Calculated properties

Formula  Space group  Case  Functional  Result
Ru2WNbTa2  No. 65  uniaxial strain ∥ [001]: +3%, transverse dimensions constant  optB88-vdW  D(E) averaged from about 0.2 eV below to about 0.2 eV above EF 0.712 states/eV per atom
Sc6Al2CN  Fm-3m  +2.4% uniaxial strain along [111], other dimensions held  HSE06 hybrid DFT  calculated electronic band gap 0.00 eV
B1 CdSe  -  under 0.5 GPa pressure  DFT-LDA  D(E) averaged from about 0.2 eV below to about 0.2 eV above EF 0.315 states/eV per atom; mean Fermi velocity ⟨vF⟩ 4.603 10⁵ m/s
In2ScNaCl6  No. 146  -  r2SCAN+SOC  volume 27.4 Å^3/atom